First-principles data

* GaAl4Se8 [F-43m]: r2SCAN+rVV10 incompressibility 60 GPa